Simulation summary

When intermetallic IrAl3 (No. 194) is calculated with GGA-PBE (remark: doubtful: it includes the strain energy of another functional's geometry), the formation energy is -0.7 eV per atom.
We ran GW (G₀W₀@PBEsol) on aluminum orthophosphate (No. 82) (at 8 GPa) and found that its calculated smallest direct gap is 9.728 eV.
We ran PET-OMat-S (machine-learned potential) on Ti3Ru2Al (P4/mmm) and found that its lowest optical phonon at the zone centre (negative if imaginary) is 116.1 cm⁻¹.
We ran GGA-PBEsol on TlLuS2 (R-3m) and found that its bulk modulus is 54 GPa.